First-principles data

## TiAlGdO$_{5}$ in Pbam, #55
r2SCAN+U results
V/N: 11.2 Å3/atom